{"compound": "clean Si(001)-2×1", "system": "reaction GeH3CH3(g) → GeH2CH3* + H* (dissociative adsorption) at facing atoms of two dimer rows (bare Si and bare Si), 2.36 nm² cell", "method": "r2SCAN+rVV10", "remark": "the saddle may be that of another motion", "d(Ge–Si) at the TS (bond formed) [angstrom]": 3.41, "d(H–Si) at the TS (bond formed) [angstrom]": 1.71, "transition-state interatomic distance of the Ge–H bond broken in the reaction [angstrom]": 1.68, "lower bound on ν‡ (imaginary mode, absolute value) [cm^-1]": 33}
{"compound": "C substituting for O, with extra H, close to the interface of amorphous Al₂O₃ with bixbyite-type In₂O₃(001)", "system": "6.2 Å deep in bixbyite-phase In₂O₃, relative to interface 1", "method": "HSE06", "remark": "one site in one model; includes a wider rearrangement of the stack; not checked against measurements", "binding energy (positive if bound) relative to interstitial H 7.3 Å into the bixbyite In2O3 (Fermi level at the CBM of bixbyite In2O3) [eV]": 0.72}
{"compound": "CH₂C(CH₂)NCCH₂* dissociation into CH₂CNCCH₂* and CH₂* on the Co/Si-terminated CoSi₂(110) surface", "method": "rev-vdW-DF2", "remark": "not checked against measurements", "reaction energy for separately adsorbed reactants and products [eV]": -0.09}
{"compound": "EtOH adsorbed on bare β-Si3N4(10-10)", "system": "adsorbed without dissociation, 0.76/nm²", "method": "r2SCAN+rVV10", "remark": "a bond of the surface opens", "adsorbate charge state from Bader charge analysis (net charge, electron gain negative) [e]": 0.02, "ΔE_vac on adsorption [eV]": -1.39}
{"compound": "clean TiN(100) surface", "system": "ordered monolayer of the alkyne C8H6 (R-C≡CH → RCC* + ½ H2, R = phenyl), surface density 3.2 molecules per nm², 2 in each cell", "method": "rev-vdW-DF2", "remark": "this kind of calculation missed its lab check; such tilts were far too large", "mean tilt angle θ of the tails relative to the surface normal [degrees]": 53}
{"compound": "rhombohedral perovskite lanthanum aluminate", "system": "Mo_Al", "method": "HSE06", "remark": "less sure for a partly filled d or f shell; r2SCAN misplaces the host's 4f levels; the host's gap may be too narrow", "(3+/2+) CTL above the VBM [eV]": 2.02, "(3+/2+) CTL below the CBM [eV]": 3.45, "(2+/+) CTL above the VBM [eV]": 2.67, "(2+/+) CTL below the CBM [eV]": 2.81, "(+/0) CTL above the VBM [eV]": 3.31, "donor ionization energy (+/0) [eV]": 2.17}
{"compound": "zinc-blende SiGe", "space_group": "F-43m", "system": "S on Si's site, an ordered alloy, charge +1, spin 1/2, about Td symmetry, nucleus: Ge with 4 Si at 2.39 to 2.40 Å, 3.93 Å from the atom with the most spin, mean of 12 alike", "method": "HSE06", "remark": "the isotropic part lacks core polarization", "⁷³Ge hyperfine principal value A_1 (ordered by increasing magnitude) [MHz]": -1.74, "germanium-73 hyperfine tensor eigenvalue with the middle absolute value [MHz]": -1.82, "germanium-73 hyperfine interaction along the principal axis of strongest coupling [MHz]": -2.07}
{"compound": "bare Cu(100) slab", "system": "O atom (bonded to Mo, and to Cu of the surface) of intact adsorbed MoO2Cl2, adsorbate coverage of 0.99 per nm²", "method": "r2SCAN ΔSCF on r2SCAN+rVV10 geometries", "remark": "its lab check passed, but had no case like this; at best metastable, as a reacted form is lower", "O 1s core-level binding energy relative to E_F (calibrated against one experimental peak) [eV]": 530.36}
{"compound": "O vacancy with Mg in place of Hf beside it near the interface of amorphous HfO2 on amorphous In2O3", "system": "0.6 Å into the a-In₂O₃ from interface 1", "method": "TASK", "remark": "one site in one model; shallow levels aren't counted; a nearby site is lower; a lower state of another sort isn't counted", "q(E_F = E_VBM), a-In₂O₃ [e]": 2, "stable charge state at the CBM of amorphous In₂O₃ [e]": 0.00}
{"compound": "Hf₀.₅Zr₀.₅O₂ + 12.5 at.% Sc (cation basis), orthorhombic Pbca, antipolar, with 3.12% of O sites empty to balance the dopant charge", "system": "ε_xx = ε_yy = 0% referred to the polar phase's (111) plane, this phase's own lowest-energy orientation, one SQS realization, Hf₁₄Zr₁₄Sc₄O₆₂", "method": "PBEsol", "remark": "not checked against measurements", "total energy difference with respect to the Pca2_1 ferroelectric film [meV per formula unit]": -5.5}
{"compound": "gallium phosphide", "system": "Ag_Ga, ground-state structure at each charge state q", "method": "HSE06", "remark": "the spin is unsure; not checked against measurements", "acceptor ionization energy (0/-) [eV]": 0.44, "pressure coefficient of ε(0/-1) − E_V [meV/GPa]": -1, "shift per unit pressure of the (0/-1) trap depth measured from the conduction band edge, E_C − E_T [meV/GPa]": -19}
{"compound": "hydroxylated α-Al2O3(0001), with 15.3 bridging OH per nm²", "system": "band of the Hf-O stretch of O bonded to two Al and Hf (mixed with the Al-O stretch of O bonded to two Al and Hf; one mode per cell) at the reacting site after the step O-H* + HfI4 → O-HfI3* + HI, 1.4 nm² cell", "method": "r2SCAN+rVV10", "remark": "not checked against measurements; the product may have lower forms", "surface-normal component of the infrared intensity per cell [km/mol]": 120}
{"compound": "amorphous In-Ga-Zn oxide (In:Ga:Zn = 1:3:2)", "system": "O atom (bonded to 2 Ga and 2 Zn; to 1 Ga and 3 Zn without the defect; 1.65 Å from the defect) at an O vacancy with one H 3.9 Å away (charge -1; as H on metal; the missing O was bonded to 1 Ga and 3 Zn; the metals nearest to the vacant site are Ga at 1.6 Å, Zn at 1.6 Å, Ga at 2.0 Å, Ga at 3.2 Å and Ga at 3.3 Å)", "method": "r²SCAN", "remark": "such values missed their lab check; a learned potential made the glass; it may ionize in a larger cell; metals trap two of the electrons, and in HSE06 such forms are almost never as stable as charge +1; the sign means little, as η is near 1", "C_Q (e²qQ/h) of ¹⁷O [MHz]": 2.73, "quadrupolar asymmetry parameter η_Q": 0.92}
{"compound": "a Si vacancy near the interface of SiO2 on 4H-SiC(1-100)", "system": "2.1 Å into the 4H-SiC from interface 2, at a site bonded to 4 C", "method": "HSE06", "remark": "one site in one model; this method missed its lab check", "isotropic C1̄3 hyperfine coupling of the atom with the largest spin density, charge state -2 [MHz]": 71.7}
{"compound": "O vacancy (V_O) near the interface in Al-doped HfO₂ on SiO₂ on Si(001)", "system": "2.3 Å into the amorphous SiO2 from interface 2, the first interface of SiO2 with HfO2, total charge 0, reaction: Si-Si + H2 → Si-H + H-Si", "method": "HSE06", "remark": "one path at one site in one model; an end point may not be fully relaxed; not checked against measurements", "E_TS − E_FS [eV]": 2.78}
{"compound": "VF₅(s)", "system": "chain structure, space group Pnma, 8 formula units per primitive cell", "method": "r2SCAN-D4//rev-vdW-DF2", "remark": "the same calculation in rev-vdW-DF2 missed its lab check on differences between like compounds; melting and decomposition are ignored", "decimal logarithm of the saturated vapour pressure in Pa at -175 °C": -12.9, "decimal logarithm of the saturated vapour pressure in Pa at -125 °C": -3.6, "decimal logarithm of the saturated vapour pressure in Pa at -75 °C": 1.0, "decimal logarithm of the saturated vapour pressure in Pa at 25 °C": 5.5, "temperature for a sublimation pressure of 1 Torr [K]": 216}
{"compound": "rearranged form of bare C54-TiSi₂(001), after adsorbing 7.7 S per nm²", "system": "1.57 nm² slab cell", "method": "rev-vdW-DF2//r2SCAN+rVV10", "remark": "a rebuilt layer, which a real surface needn't reach", "electron work function [eV]": 4.76, "Φ(modified) − Φ(unmodified) [eV]": 0.18}
{"compound": "wurtzite CdSe", "space_group": "P63mc", "system": "Ir on Cd's site", "method": "DD-RSH-CAM", "remark": "spin-orbit coupling matters here, and is left out; less sure for a partly filled d or f shell; a charge may not be stable", "(2+/+) CTL above the VBM [eV]": 0.28, "(2+/+) CTL below the CBM [eV]": 1.82}
{"compound": "single Sb adatom on uncoated ZrN(100)", "method": "transition-state theory on r2SCAN+rVV10", "remark": "this method missed its lab check on barriers; the program warned about an electronic state", "hopping rate per path in the easiest direction at 25 °C [s⁻¹]": 0.017, "hopping rate per path in the easiest direction at 100 °C [s⁻¹]": 13, "hopping rate per path in the easiest direction at 250 °C [s⁻¹]": 24000, "hopping rate per path in the easiest direction at 400 °C [s⁻¹]": 1.6e+06}
{"compound": "bixbyite In2O3", "space_group": "Ia-3", "system": "As on O's site, net spin 0 μB at charge +5 and 1 μB at charge +4, in a metastable form at charge +5", "method": "DD-r2SCAN", "remark": "it has rearranged away from the named sites; one charge is never the lowest (negative U); an unsure charge correction; one vibration describes it poorly; the host also self-traps holes; such barriers missed their lab check, and real ones can be far lower", "classical h⁺ capture barrier (CCD curve crossing, q_initial = +4) [eV]": 0.07}
{"compound": "amorphous-phase TiSi₂O₆", "system": "reaction Si-O + NH3 → Si-NH2 + H-O of one molecule with one Si-O bond, at a representative 1.6 Å Si–O bond, with the attacked Si coordinated by 4 O, and the leaving O by 1 Si and 2 Ti at 100° and 151° to that bond", "method": "rev-vdW-DF2 on r2SCAN+rVV10 geometries", "remark": "barely checked against measurements; a learned potential made the glass; other bonds change too; probably about 0.2 eV too low, to judge by coupled cluster on molecules; the search is unsure in glasses with a metal; includes the molecule's move from another atom, where it may react more easily; the attacked bond doesn't fully break", "activation barrier ΔE‡ referenced to the molecule's most stable precursor state at the bond [eV]": 1.95}
{"compound": "Ru", "space_group": "Fm-3m", "system": "under a constant hydrostatic tension of 2 GPa, in tension along [100], other stresses relaxed, stress and strain counted from the hydrostatic state", "method": "RPBE", "remark": "past the first instability in r2SCAN", "true stress σ at a tensile strain of 7.5% [GPa]": 21.5, "true stress σ at a tensile strain of 10% [GPa]": 27.5, "true stress σ at a tensile strain of 12.5% [GPa]": 32.8, "true stress σ at a tensile strain of 15% [GPa]": 37.1, "true stress σ at a tensile strain of 17.5% [GPa]": 40.2, "true stress σ at a tensile strain of 20% [GPa]": 42.0}
{"compound": "tetragonal strontium titanate", "space_group": "#140", "system": "Ta_Ti, q = +1", "method": "r²SCAN", "6-atom average of the O net atomic charge (Bader) at 2.0 Å from the defect center [e]": -1.32, "8-atom average of the Sr net atomic charge (Bader) at 3.4 Å from the defect center [e]": 1.63, "Q_Ti (Bader, single atom at r = 3.9 Å from the defect centre) [e]": 2.30, "2-atom average of the O net atomic charge (Bader) at 4.3 Å from the defect center [e]": -1.30}
{"compound": "clean (101) face of TiO₂ in the anatase structure", "system": "surface O atom (bonded to 2 Ti, and to Hf of the adsorbate; level with the adsorbate-free surface's top heavy atom; one of 2 alike) beside intact adsorbed HfCl4, adsorbate coverage of 0.86 per nm²", "method": "PBEsol ΔSCF on r2SCAN+rVV10 geometries", "remark": "its lab check passed, but had no case like this", "O 1s binding energy (referenced to the vacuum level of the adsorbate-free surface, calibrated to one measured line) [eV]": 535.86, "O 1s binding energy shift relative to the substrate peak [eV]": 0.19}